DFT results

* TaWO2Cl5 [Immm]: r2SCAN+rVV10 formation energy -1.83 eV/atom
* LiCo2Sb6 [R-3]: DFT-r2SCAN formation energy -0.12 eV/atom